4H-SiC in P63mc, sulfur incorporated on the carbon sublattice adjacent to vanadium incorporated on the silicon sublattice, most favourable atomic arrangement for each defect charge by r2SCAN (remark: not checked against measurements) → lowest principal value of the force dipole tensor at defect charge q = +2, Fermi level at the top of the valence band (positive when it dilates the crystal) 0.9 eV, second-largest principal value of the elastic dipole tensor Pij at q = +2 with the Fermi level at the valence band edge (positive sign for expansion) 24.4 eV, largest elastic dipole eigenvalue at charge +2, Fermi energy at the valence-band maximum (positive if the lattice expands) 24.8 eV